Simulation summary

Ta2PdS6 (C2/m), Pr on Pd's site by r²SCAN+rVV10 with HSE06 band edges (remark: 4f levels left out) -> transition level above valence band (+1/0) 0.29 eV, transition level below conduction band (+1/0) 0.02 eV
β-Ca2SiO4 (No. 14), Li on the Ca site, 4e Wyckoff site, (x, y, z) = (0.3, 0.66, 0.57) by r²SCAN with HSE06 band edges (remark: further charges may be stable) -> transition level above valence band (0/-1) 1.50 eV, transition level below conduction band (0/-1) 5.15 eV